First-principles data

## C<sub>2</sub>H<sub>2</sub> on Co/Si-terminated CoSi(100)
optB88-vdW//rev-vdW-DF2 results
remark: the same calculation in rev-vdW-DF2 missed its lab check
adsorption energy (negative if bound): -1.93 eV
formation energy (against CH4(g) and H2(g)): 2.50 eV

## the gas-phase dissociative ionization e⁻ + POBr2 → POBr⁺ + Br + 2 e⁻
PBE0-D3(BJ)//ωB97X-D3(BJ) results
remark: not checked against measurements
thermochemical threshold energy at 0 K: 11.89 eV

## rock salt Al0.67Sc0.33N with Ca on 4.17% of the cation sites and O on 4.17% of the anion sites, stress-free, one quasi-random Al30Sc16Ca2N46O2 cell
r2SCAN+rVV10 results
remark: not checked against measurements
lattice constant a: 4.250 Å

## gas-phase reaction Ge(OMe)4 + NH3 → Ge(NH2)(OMe)3 + MeOH
transition-state theory on ωB97M-V//PBE0-D3(BJ) results
remark: not checked against measurements; the barrier from the reactants' complex may be much higher
log10 of the rate per molecule in s⁻¹ under 100 Pa of the co-reactant (200 °C): -5.9
log10 of the rate per molecule in s⁻¹ under 100 Pa of the co-reactant (300 °C): -4.4
log10 of the rate per molecule in s⁻¹ under 100 Pa of the co-reactant (400 °C): -3.4

## bare Ru(0001), reaction Ru(chd)(CO)3 → C9H7O3Ru* + H* (by C-H scission; Ru(chd)(CO)3 = tricarbonyl(1,3-cyclohexadiene)ruthenium) at a full inhibitor layer of bis(dimethylamino)dimethylsilane (bound by SiMe2(NMe2)2 → SiC6H17N2* + ½ H2; 1.9 per nm²), 1.57 nm² cell
optB88-vdW//r2SCAN+rVV10 results
remark: not checked against measurements; no path to this product was searched; the inhibitors move aside, over an unknown barrier
reaction energy (from the separated reactants to the adsorbed products): -1.83 eV

## the gas-phase dissociative electron attachment e⁻ + Ta(NtBu)(NEtMe)2 → Ta(NEtMe)2⁻ + NtBu
ωB97M-V//ωB97X-D3(BJ) results
remark: not checked against measurements; a ground state's spin is unsure
thermochemical threshold energy at 0 K: 5.74 eV

## SiH3(NMe2) adsorbed on bare wurtzite ZnO(10-10), coverage 0.75 per nm², reacted: split into SiC2H8N (on O and Zn) and H (on Zn), 1 Si-H bond opened
RPBE-D3//r2SCAN+rVV10 results
remark: not checked against measurements; other products may be lower
reactive adsorption energy from the gas (negative if exothermic): -2.61 eV

## STHs (O-O peroxide defect, q = +2) in a-In-Zn-O (In/Zn = 1/3), on atoms within a few Å of an O site at the top of the valence band, originally bonded to Zn at 1.98 Å, Zn at 1.98 Å, In at 2.07 Å, Zn at 2.14 Å, Fermi level at the conduction band minimum, against the perfect film
HISS results
remark: a learned potential made the glass; not checked against measurements, and a related check on crystals missed; one site in one model
formation energy (charge +2): 3.52 eV

## LuPtAs [No. 194], r2SCAN structure
HSE results
ballistic conductance per area (across the (0001) plane): 0.332 ×10¹⁵ S/m²
ballistic conductance per area (across the (10-10) plane): 0.180 ×10¹⁵ S/m²
ballistic conductance per area (across the (11-20) plane): 0.175 ×10¹⁵ S/m²
ballistic conductance per area (across the (10-11) plane): 0.205 ×10¹⁵ S/m²

## amorphous InGaZnO<sub>4</sub>, O atom (bonded to 2 In and 1 Zn; 2.50 Å from the defect) at interstitial H (charge +1; as a hydroxyl; nearest metals Zn at 2.5 Å, Ga at 2.5 Å, In at 2.6 Å, In at 3.4 Å and In at 3.4 Å)
HSE06 on r2SCAN geometries results
remark: such values missed their lab check; a learned potential made the glass
quadrupole coupling C_Q of ¹⁷O: 3.97 MHz

## H-terminated Si(100)-(2×1), one H per dimer atom, etch step (*Si)2(*SiH)SiH + HF(g) + H2O(g) → (*Si)(*SiH)SiHF + *SiH + H2O(g) (HF breaking the Si-Si back bond, with H2O as the proton's relay), 1.18 nm² cell
r2SCAN+rVV10 results
remark: not checked against measurements
co-adsorption energy of both molecules before reaction (negative if bound): -0.78 eV
reaction energy (from the separated reactants to the separated products): -0.51 eV
reaction energy (from the separated reactants to the adsorbed products, before desorption): -0.86 eV
desorption energy of the gaseous product: 0.35 eV

## amorphous indium gallium zinc oxide with an atomic ratio of In:Ga:Zn = 2:2:1, O atom (bonded to 2 In, 1 Ga and 1 Zn; 3.67 Å from the defect) at interstitial H (charge +1; as a hydroxyl; nearest metals Ga at 2.5 Å, In at 2.7 Å, Ga at 2.8 Å, Zn at 2.8 Å and In at 2.9 Å)
LAK on r2SCAN geometries results
remark: such values missed their lab check; a learned potential made the glass
quadrupole coupling C_Q of ¹⁷O: 2.78 MHz

## amorphous HfO2 with 6.7 OH per nm², reaction O-H* + HfCp2Me2 → O-Hf(C5H5)Me2* + CpH (HfCp2Me2 = bis(cyclopentadienyl)dimethylhafnium) at a full inhibitor layer of acetylacetone (enol) (bound by Hacac + OH* → C5H7O2* + H2O; 3.3 per nm²), less one molecule per cell,, 1.19 nm² cell, gas at 10 Pa
transition-state theory on ωB97M-V//r2SCAN+rVV10 results
remark: not checked against measurements; from a constrained structure, not a true saddle; one patch of a glass that a learned potential made; with estimated vibrations
log10 of the rate constant of the reaction from the adsorbed state in s⁻¹ (250 °C): -30.3

## Sb_4 cluster on the clean α-Al<sub>2</sub>O<sub>3</sub>(0001) surface, unreacted with the surface
GGA-PBEsol results
remark: the same calculation in r2SCAN+rVV10 missed its lab check; the flat form isn't level
energy of the heaped or upright form less the flat-lying form: -0.49 eV

## SOCl + O channel of gas-phase SO<sub>2</sub>Cl dissociation
B2GP-PLYP-D3(BJ)//ωB97X-D3(BJ) results
remark: not checked against measurements
bond dissociation energy at 0 K: 3.55 eV

## one layer of Bi<sub>2</sub>Se<sub>3</sub> placed on one layer of In<sub>2</sub>Se<sub>3</sub> in its polar α phase, 1×1 on 1×1 cells, the polar layer strained to fit
r2SCAN+rVV10 results
remark: not checked against measurements
biaxial strain of the α-In2Se3 layer: 2.47 %
biaxial strain of the Bi2Se3 layer: 0.00 %

## Nb-doped InGaZnO<sub>4</sub> (R3m, 25% of Ga sites substituted, 3.1×10²¹ cm⁻³), crystal with Ga and Zn in separate layers, periodic array of neutral dopants, at the undoped r2SCAN lattice, site symmetry m, no spin-orbit coupling
LAK on r2SCAN geometries results
remark: the same calculation in HSE06 missed its lab check; another form is close in energy, and other methods may prefer it; dopant states pin the Fermi level, so the carrier count is an estimate
optical effective mass along c (undoped host with as many electrons in rigid bands): 0.907 m_e
optical effective mass perpendicular to c (undoped host with as many electrons in rigid bands): 0.503 m_e

## substitutional Cu on the Ru site at the Σ5(310)[001] symmetric tilt grain boundary of CsCl-type RuAl, 1.18 solute atoms per nm²
r²SCAN results
remark: the solute's site lies off the boundary plane
shortest Cu-Al distance: 2.35 Å
shortest Cu-Ru distance: 2.54 Å
Bader charge of the Cu solute: -0.37 e
expansion normal to the boundary, relative to the clean one: -0.01 Å

## quartz (silica) [No. 154], Al<sub>Si</sub>-Al<sub>Si</sub>, charge -1, spin 1/2, about C1 symmetry, nucleus: O with 1 Si at 1.58 Å and 1 Al at 1.71 Å, 2.67 Å from the atom with the most spin
HSE results
net p spin on the atom (in its PAW sphere): 0.037 electrons

## aqueous cleavage of the Si-Cl bond of Si(OSiH3)2(OH)-Cl (a cluster model of SiO2 with leftover Cl) by water, 3 further explicit waters, in pure water, associative path
PBE0-D3(BJ)/SMD//B3LYP-D4 results
remark: this method missed its lab check
Gibbs energy of the reactant complex relative to the separated reactants (25 °C): 8.6 kJ/mol
Gibbs energy of the first transition state relative to the separated reactants (Si-O forms, 25 °C): 47.3 kJ/mol
Gibbs energy of the intermediate relative to the separated reactants (adduct, 25 °C): 28.3 kJ/mol
Gibbs energy of the second transition state relative to the separated reactants (Si-Cl breaks and 2 H transfers, 25 °C): 29.2 kJ/mol
Gibbs energy of the product complex relative to the separated reactants (25 °C): -28.4 kJ/mol

## oxygen atom transfer from the adsorbed CH(O)CHCHCHCH ring to the Mo(110) surface to leave adsorbed Cp
optB88-vdW//rev-vdW-DF2 results
remark: the same calculation in rev-vdW-DF2 missed its lab check
activation barrier from the adsorbed reactant: 0.20 eV

## Mg3 cluster adsorbed on monolayer WSe<sub>2</sub>, lowest heaped or upright form
r2SCAN+rVV10 results
remark: the program warned about an electronic state; the heaped form may be barely stable, or a saddle
shortest Mg-Mg distance within the cluster: 3.04 Å
shortest distance to a surface Se atom: 2.82 Å
net Hirshfeld spin moment on the cluster: 0.3 μB
adhesion energy against the free cluster frozen in this shape (positive if bound): 0.67 eV

## pristine C54-TiSi<sub>2</sub>(001), reaction [C5H7O2]* + Ru(tmm)(CO)3 → [C5H7O2]Ru(tmm)(CO)2* + CO (Ru(tmm)(CO)3 = tricarbonyl(trimethylenemethane)ruthenium) at a full inhibitor layer of acetylacetone (enol) (bound by Hacac → C5H7O2* + H*; 2.6 per nm²), 1.57 nm² cell, gas at 10 Pa
transition-state theory on r2SCAN+rVV10 results
remark: not checked against measurements; a higher saddle may lie on the way; from a constrained structure, not a true saddle; the slab has a lower form; with estimated vibrations
log10 of the net rate per site in s⁻¹, ignoring competing reactions (150 °C): -28.2
log10 of the net rate per site in s⁻¹, ignoring competing reactions (250 °C): -23.2
log10 of the net rate per site in s⁻¹, ignoring competing reactions (350 °C): -19.8

## second intermediate in the aqueous cleavage of the Si-C bond of Si(OH)3-CH2SiH3 (a cluster model of SiC or SiCO) by HF, 3 further explicit waters, etchant at 1 mol/L, dissociative path; at this point: with the bond broken and nothing in its place
ωB97M-V/SMD//B3LYP-D4 results
intrinsic atomic orbital charge on the central Si: 1.88 e
intrinsic atomic orbital charge on the leaving C: -0.89 e